Computed values

[DFT (PBEsol)] Sc4IrCoPt2 [R-3m]: ρ_calc = 10.40 g cm⁻³, avg. NN distance rNN = 2.744 Å, a-axis lattice constant = 4.526 Å, unit cell dimension c = 22.18 Å, mean distance d_avg of the 8 nearest atoms from the Pt site = 2.772 Å
[mBEEF] InKSe2 [R-3m, no. 166]: electron effective mass m* = 0.19 m0
[MS-B86bl] MoCo7 [P-6m2] (remark: doubtful): formation energy from the elements = 0.07 eV atom⁻¹
[DFT-LDA] HfS2, two-dimensional crystal: electron affinity = 5.41 eV
[r2SCAN meta-GGA] FeCo3Ni4 [Immm], +1.6% biaxial strain in the (100) plane: a-axis lattice constant = 3.412 Å, length of lattice vector b = 3.615 Å, unit cell dimension c = 14.12 Å, ρ_calc = 8.913 g cm⁻³, avg. NN distance rNN = 2.444 Å, shortest Co nearest-neighbour distance = 2.432 Å
[r²SCAN+SOC] Nb2PtS4Se2 [C2/m, no. 12] (remark: doubtful: it includes the strain energy of another functional's geometry): formation energy from the elements = -0.94 eV atom⁻¹
[DFT-LDA] AlNi2Pd [P4/mmm, no. 123], with the lattice vectors of PdPt2Al: magnetization M = 0.04 μB per atom
[rVV10] YOF [R-3m], on the lattice of BiOF: avg. NN distance rNN = 2.378 Å, mean distance d_avg of the 8 nearest atoms from the Y site = 2.499 Å
[SOGGA11-X] I8Pd4SeTe3 [Cm, no. 8]: calculated Eg (direct) = 2.011 eV
[PET-OMat-S+D3(BJ) (machine-learned potential)] ordered WS1.5Te0.25Se0.25 [P1, no. 1]: mean atomic volume = 18.9 Å^3/atom
[HSE06 hybrid DFT] AlAs3In5N3 [P3m1, no. 156]: calculated E_gap = 0.00 eV
[r2SCAN meta-GGA] ordered In0.8Ga0.2P0.4Sb0.6 [C2, no. 5]: mean atomic volume = 24.0 Å^3/atom
[rSCAN] Ca2NbN3 [C2/c], -2% biaxial strain in the (010) plane: calculated E_gap = 2.49 eV
[DFT (PBEsol)] Ag7V5 [C2/m, no. 12]: formation energy from the elements = 0.35 eV atom⁻¹
[TM] Sr3Tl [P4/mmm, no. 123]: formation energy from the elements = -0.21 eV atom⁻¹
[SevenNet-0 (machine-learned potential)] Zn2HfGeO6 [R3]: formation energy from the elements = -2.09 eV atom⁻¹
[PET-OMAD-S (machine-learned potential)] Nb4Ga2BC [P312]: bulk modulus B0 = 161 GPa
[optB88-vdW] ZnNi3 [I4/mmm], on the lattice of NbNi3: magnetization M = 0.26 μB per atom
[SevenNet-l3i5 (machine-learned potential)] Eu2H3I [P-3m1, no. 164]: formation energy from the elements = -0.88 eV atom⁻¹
[MACE-MPA-0 (machine-learned potential)] Ge2In4La3 [C2/m, no. 12]: bulk modulus B0 = 54 GPa
[HSE06 hybrid DFT] BiGaO6Se [P312, no. 149]: bulk modulus B0 = 159 GPa
[PBEsol+SOC] Co10TaTi [Pmmm, no. 47]: DOS near EF (about ±0.4 eV) = 1.105 states/eV per atom, maximum local spin moment = 1.427 Bohr magnetons, highest atom-resolved orbital moment mL in absolute value = 0.066 Bohr magnetons
[DFT (PBEsol)] Ca8Ni3Pb [Pm]: DOS near EF (about ±0.4 eV) = 0.847 states/eV per atom
[DFT (PBEsol)] AlRbS2 [Immm, no. 71]: mean atomic volume = 28.1 Å^3/atom